At the HSE level, Re on Sn's site in rutile SnO2 [P42/mnm] (net spin 0 μB at charge +3 and 1 μB at charge +2) (remark: such barriers missed their lab check, and real ones can be far lower) shows an electron capture barrier E_b (classical, CCD, initial charge state q = +3) of 0.63 eV, a Marcus barrier height for electron trapping at the defect with charge +3 of 0.63 eV, a classical barrier for hole capture at charge state +2 (configuration-coordinate diagram) of 0.06 eV and a Marcus barrier for hole capture in charge state +2 of 0.06 eV. At the DD-r2SCAN level, Mg on Hf's site next to a vacancy of O in monoclinic HfO2 [P21/c] (on the O site with 3 Hf neighbours at a mean 2.08 Å, net spin 0 μB at charge +2 and 1 μB at charge +1) (remark: one charge is never the lowest (negative U); the carrier changes its orbital on the way; one vibration describes it poorly; the host also self-traps holes; such barriers missed their lab check, and real ones can be far lower) shows a classical barrier for hole capture at charge state +1 (configuration-coordinate diagram) of 0.50 eV. At the DD-r2SCAN level, oxygen-site nitrogen (N_O) in monoclinic O2Zr (on O bonded to 3 Zr at 2.09 Å on average, magnetization 1 μB per cell at charge 0 and 0 μB per cell at charge -1, not the lowest-energy form at charge -1) (remark: one charge is never the lowest (negative U); the host also self-traps holes; from an extrapolated curve; such barriers missed their lab check, and real ones can be far lower) shows a classical barrier for hole capture at charge state -1 (configuration-coordinate diagram) of 0.41 eV. According to r²SCAN, Sb on Hf's site in HfSiO4 [I41/amd] (net spin 1 μB at charge -4 and 0 μB at charge -5) (remark: one charge is never the lowest (negative U); it has rearranged away from the named sites; an unsure charge correction; such barriers missed their lab check, and real ones can be far lower) has an electron capture barrier E_b (classical, CCD, initial charge state q = -4) of 0.15 eV and a Marcus barrier height for electron trapping at the defect with charge -4 of 0.15 eV.